Calculated properties

Task: estimate the r2SCAN result for an unsupported 3.08-nm-thick nanosheet with (10-10) faces, made of MoP (P-6m2, No. 187) (22 atomic layers, unlike faces with the top one P-terminated) (remark: this method missed its lab check on elements' work functions).
Answer: work function (mean of the top and bottom faces) 4.78 eV